DD-r2SCAN gives the V<sub>Si</sub> defect in 4H-silicon carbide (Si(k) site, total magnetization 2 μ_B (q = -2) and 1 μ_B (q = -3)) (remark: such values missed their lab check) a vertical emission energy for recombination of a conduction band electron with the defect in charge state -2 of 0.27 eV, a vertical defect-to-conduction-band transition energy, initial charge -3 of 1.00 eV, a vertical emission energy for radiative hole capture at charge state -3 of 2.50 eV and a vertical optical ionization energy, hole to the valence band, initial charge state -2 of 3.23 eV. r2SCAN-D4//ωB97X-D3(BJ) gives gaseous NiO2⁻ (quartet, anion of: nickel dioxide) (remark: the doublet is spin-contaminated, so the true gap may differ much; a ground state's spin is unsure) a change in electronic energy from quartet to doublet of 0.04 eV. LAK + Landauer transport gives the Σ3 (331)/(5 5 11)[1-10] asymmetric tilt grain boundary in fcc Cu (remark: the same calculation in r2SCAN missed its lab check) a resistance-area product of 0.0989 fΩ m², a 1 − T̄ for electrons incident from the (331) grain (T̄ = mean transmission probability) of 11.3 %, a 1 − T̄ for electrons incident from the (5 5 11) grain (T̄ = mean transmission probability) of 9.06 % and a Landauer–Büttiker conductance per unit area of 1.026 ×10¹⁵ S/m². PBE0-D3(BJ) gives the gas-phase reaction Mo(NEt2)6 → Mo(NEt2)5 + NEt2 (remark: a species has a lower, rearranged form) a Mo-N bond length to the leaving ligand in the reactant of 2.051 Å, a Σ(Wiberg-Mayer bond orders) to the leaving ligand of 0.84, an inverse compliance constant of the breaking bond of 221 N/m, a net Bader charge on the leaving group in the reactant of -0.41 e and an electronic dissociation energy to unrelaxed fragments of 237 kJ/mol. r2SCAN with HSE06 band edges gives the Ru<sub>i</sub> defect in ceria (cerium dioxide) (Fm-3m, No. 225) (remark: a further charge may be stable; a lower state may be missing) a maximum stable charge state of 4 e and a lowest stable charge state q of 1 e. PBEsol ΔSCF on r2SCAN geometries predicts that a nearest-neighbor P<sub>Si</sub>–P<sub>Ge</sub> pair in zincblende SiGe (an ordered alloy, charge 0, atom: P with 3 Si at 2.24 to 2.26 Å, part of the defect) (remark: such values missed their lab check, which had only other elements; one k-point can split like atoms by about 0.3 eV) has a P 2p binding energy minus that of phosphorus substituting for germanium in charge state +1 of -1.46 eV. PBE0-D3(BJ)//ωB97X-D3(BJ) gives the gas-phase silylation Ni(acac)2 + Si2H6 → Ni(SiH3)(acac) + SiH3OC(CH3)(CHC(CH3)(O)) (acac: acetylacetonate) (remark: not checked against measurements; a ground state's spin is unsure) an enthalpy of reaction at 298 K of 111.9 kJ/mol. rev-vdW-DF2 gives the reaction MoH2Cp2* + O* → MoH2(cyclo[CCHCHCHCH])(Cp)* + OH* on Mo(110) precovered with 11.4 O per nm² (in-plane cell area 1.75 nm²) (remark: this method missed its lab check on clean surfaces' barriers; the layer has a lower arrangement that the search missed; the layer rearranges into a higher form than its reference, and a lower one may exist; it binds differently on the clean surface; the clean surface's cell may differ in width) a TS energy shift, covered minus clean surface, gas-referenced of 3.33 eV.